First-principles data

compound, symmetry, theory, result
dolomite-type MgSn(BO3)2, -, HSE06, calculated E_gap 5.90 eV
V2MoSi, "P4_2/mmc, No. 131", r2SCAN, shear modulus 128 GPa; modulus of elasticity 324 GPa